Calculations on Ac3PmCs4S8 in R-3m, No. 166 with r2SCAN+rVV10 yield an effective mass of electrons of 0.61 m0.